DFT results

Ti3AlC (Pm-3m) by HSE06 -> calculated E_gap 0.00 eV
CoPt2 (I4/mmm, #139), (100) surface, 4.0 Å film by HISS -> calculated E_gap 0.00 eV